Calculated properties

According to r2SCAN, Cu3NiRhTa (space group R3m, no. 160) has a formation energy of -0.17 eV per atom.
At the HSE06 level, Ag_Rh in CRh2RuY (space group Cmmm, no. 65) (1 of 12 replaced) shows a density of states within about 0.4 eV of the Fermi level of 0.360 states/eV per atom.
According to r2SCAN, C3Nb3Ta (space group Cmcm, no. 63) has a formation energy of -0.65 eV per atom.
According to HSE06, CaGaLiN2 (space group P21/c, no. 14) has a calculated smallest direct gap of 3.517 eV.
At the LDA level, Al2SeSi (space group I-42d, no. 122) shows a formation energy of -0.28 eV per atom.
According to TM, B19 PtV (space group Pmma, no. 51) (remark: doubtful: it includes the strain energy of another functional's geometry) has a formation energy of -0.55 eV per atom.
At the MEAM (force field) level, the Co2Ni (1 1 0) surface (space group I4/mmm, no. 139) (slab thickness = 5.2 Å) shows a surface energy of 2.00 J/m².
According to PET-OMAD-S (machine-learned potential), the (100) surface of Ta2Al3 (space group Fdd2) (4.6 Å film) has a surface energy of 1.92 J/m².
According to HSE06, Ga_Al^{0} in AlGa3N4 (space group Pmm2, no. 25) (32-atom supercell) has a calculated widest gap near the Fermi level of 3.464 eV and a calculated gap between filled and empty levels of 3.464 eV. Experiment gives Al0.25Ga0.75N (alloy) an optical gap of 4.2 eV (film, nanostructure, 10 K, approximate absorption edge, waveguide layer in GaN quantum dot heterostructure, photoluminescence excitation).
According to HSEsol, a (10-10)-oriented slab of AgCs2I6La (around 7 angstroms thick, outermost iodine swapped out for chlorine) has a calculated smallest direct gap of 3.894 eV.
At the PBEsol level, V_Pd^{0} (5-fold site) in CaGePd2Si (space group P4/nmm, no. 129) (relative to the pure elements, supercell of 30 atoms) shows a formation energy of 1.65 eV.
At the HSE06@PBE level, ClLi4N (space group C2/m, no. 12) (at a (10-10) biaxial strain of -1.5%, indices referred to the ordered structure's axes) shows a calculated widest gap near the Fermi level of 2.834 eV and a calculated gap between filled and empty levels of 2.834 eV.
According to r2SCAN, v_Nb^{0} (site 2 of 2) in Nb2S8VW (space group Pmm2, no. 25) (24-atom supercell) (remark: doubtful: the cell, or its vacuum, may be too small for this result) has a spin polarisation near the Fermi level of -17.89 %.
According to HSE06, Mo_Ge (site 2 of 3) in triclinic CaGe2O5 (1 of 12 replaced) has a lattice constant a of 5.444 Å, a lattice constant b of 5.585 Å, a lattice constant c of 6.962 Å, a mean distance from the doped site to its 6 nearest neighbours of 2.010 Å and a change in volume per atom of 1.646 %.
According to r2SCAN+D3(BJ), a sheet of Na2PtI6 (space group R-3) (1 layer) has a cleavage energy of 0.22 J/m².
According to HSE06, Cs_i^{0} in Cs2Sb2Ti (space group Ibam, no. 72) (relative to the pure elements, supercell of 30 atoms) (remark: doubtful: it includes the strain energy of another functional's geometry) has a formation energy of 0.05 eV.